Simulation summary

## an interstitial H2 molecule in amorphous In-Ga-Zn oxide (In:Ga:Zn = 4:1:1), mean over sites beside voids
HSE06 (relaxed in HSE06) + transition-state theory with r2SCAN prefactors results
remark: a learned potential made the glass; not checked against measurements
log10 of the per-second rate, lowest barrier, for H2 → metal-site H + hydroxyl at charge 0 and 100 °C: 6.1
log10 of the per-second rate, lowest barrier, for H2 → metal-site H + hydroxyl at charge 0 and 250 °C: 7.9
log10 of the per-second rate, lowest barrier, for H2 → metal-site H + hydroxyl at charge 0 and 400 °C: 8.8

## an isolated pair of neutral V and Kr atoms, lowest electronic state found, relative to the separate atoms
scalar-relativistic Hartree-Fock results
remark: not checked against measurements
pair interaction energy at an interatomic distance of 0.25 Å: 8786.7 eV
pair interaction energy at an interatomic distance of 0.3 Å: 5764.3 eV
pair interaction energy at an interatomic distance of 0.35 Å: 4002.9 eV
pair interaction energy at an interatomic distance of 0.4 Å: 2732.2 eV
pair interaction energy at an interatomic distance of 0.45 Å: 1921.8 eV
pair interaction energy at an interatomic distance of 0.5 Å: 1398.9 eV